First-principles data

Formula  Space group  Case  Method  Result
Tl2NiMnO6  R3  -  r²SCAN+U  largest atomic moment 2.77 μB; magnetisation 0.52 T; lead of parallel spins over the best other order 16 meV per magnetic atom
ordered Ta<sub>0.5</sub>Nb<sub>0.5</sub>Ni<sub>3</sub>  P4/mmm, tetragonal  -  revTPSS  magnetic moment 0.00 μB/atom
TeSe  C2/m, monoclinic  -  r²SCAN+rVV10  ratio of the second-greatest to the greatest of the three principal plasma energies 0.76; share of sunlight that a flat surface absorbs 15 %; transmittance of daylight through a film 10 nm thick 17 %; plasmonic quality −ε1/ε2 at 633 nm 1.97; reflectance at 633 nm 87 %; contrast of the reflectance between polarisations at 633 nm 8 points
WTe<sub>3</sub>O<sub>9</sub>(10-10) slab  P31c, trigonal  -  r²SCAN+rVV10  surface energy 0.60 J/m2
Li10ZnP4  P-43m  -  DFT-r2SCAN  formation energy -0.73 eV/atom
HgP<sub>2</sub>  P6<sub>3</sub>/mmc, hexagonal  -  G0W0 with spin-orbit coupling  computed band gap 0.75 eV
Dy<sub>2</sub>CdTe<sub>4</sub>  Fd-3m, cubic  -  r²SCAN+rVV10  lattice thermal conductivity along a at 300 K by the Boltzmann equation in r2SCAN 2.08 W/(m K); lattice thermal conductivity along b at 300 K by the Boltzmann equation in r2SCAN 2.08 W/(m K); lattice thermal conductivity along c at 300 K by the Boltzmann equation in r2SCAN 2.08 W/(m K); free path beyond which half of the heat is carried at 300 K by the Boltzmann equation in r2SCAN 96.0 nm; mean lattice thermal conductivity with one isotope of each element at 300 K by the Boltzmann equation in r2SCAN 2.09 W/(m K); share of the heat-carrying phonons' scattering that is by four-phonon collisions at 300 K by the Boltzmann equation in r2SCAN 14.0 %
Cs<sub>4</sub>Zn<sub>6</sub>Ga<sub>4</sub>SnBi<sub>12</sub>  I-43m, cubic  -  DFT-r2SCAN  formation energy -0.21 eV/atom
In<sub>2</sub>Si<sub>2</sub>O<sub>7</sub>  Fd-3m, cubic  wavelength: 248, thickness: 2000, diameter: 80, bias: 5, gap: HSE06, bands: semilocal  a photodiode's simulation (drift-diffusion, with HSE06's gap and AMSET on r²SCAN's bands)  photodiode bandwidth 5.09 GHz; quantum efficiency at 248 nm 100 %; bandwidth-efficiency product 5.09 GHz; saturation current density 725.1 A/cm²
Ni3CdZn2Al12  P4/mmm  spin-orbit: if heavy  phonons alone in r²SCAN, at 300 K  phonon-limited resistivity at 300 K in r2SCAN, with any correction for spin-orbit coupling 7.59 μΩ cm; mean free path of electrons at 300 K in r2SCAN, with any correction for spin-orbit coupling 18.1 nm
Al5O3N3  Pmm2  -  DFT-r2SCAN  lattice thermal conductivity in its best direction at 300 K by the Boltzmann equation in r2SCAN 142.96 W/(m K)
ordered Sn<sub>0.5</sub>Si<sub>0.5</sub>  F-43m, cubic  temperature: 600, bands: hse06, carriers: electrons, doping: 19  AMSET without the carriers' screening of phonons (r²SCAN's bands fitted to HSE06's, with spin-orbit coupling)  share of polar phonons in the pure crystal's scattering of electrons at 600 K 16 %; rate at which polar phonons scatter electrons in the pure crystal at 600 K 2.1 per ps; conductivity with 10¹⁹ electrons per cm³ at 600 K by AMSET 438 S/cm; Seebeck coefficient with 10¹⁹ electrons per cm³ at 600 K by AMSET -412 μV/K
ZnSiSb<sub>2</sub>  I-42d, tetragonal  gap: own, wavelength: 589, thickness: 500  r²SCAN with independent particles and r²SCANh's gap, at long wavelengths  long-wave refractive index by independent particles 3.56; long-wave birefringence by independent particles 0.025
Cu<sub>3</sub>FeTa<sub>3</sub>O<sub>12</sub>  R-3, rhombohedral  -  r²SCAN+U  bulk modulus 226 GPa
Sr<sub>2</sub>CrVO<sub>6</sub>  Fm-3m, cubic  -  r²SCAN+U  largest atomic moment 2.26 μB; magnetisation 0.00 T; lead of parallel spins over the best other order -56 meV per magnetic atom
CaCo2O4  P2/m  (111) surface, no spin  r²SCAN+rVV10  surface energy 1.29 J/m2
CsMg2BiSe  Cmcm  (010) surface  r²SCAN+rVV10  ionization potential 2.34 eV
Na<sub>5</sub>AgP<sub>6</sub>O<sub>18</sub>  P1, triclinic  -  r²SCAN+rVV10  bulk modulus 53 GPa
ScAsSe<sub>2</sub>S  P6<sub>3</sub>/m, hexagonal  -  r²SCAN+rVV10  density 3.94 g/cm³; energy above competing phases 50 meV/atom; cohesive energy 4.23 eV/atom
BaB2C8  Cc  -  DFT-HSE06  formation energy -0.17 eV/atom
PtTe  R-3m, rhombohedral  -  r²SCAN, from the optical spectrum  plasma energy of the free electrons 6.20 eV
Cs<sub>2</sub>HgZn<sub>2</sub>GeTe<sub>6</sub>  C2/c, monoclinic  -  DFT-r2SCAN  volume 37.8 Å³/atom
TiPtSi  F-43m, cubic  -  DFT-HSE06  computed least direct gap 2.67 eV
PbLa10S16  P-4  -  DFT-r2SCAN  volume 25.0 Å³/atom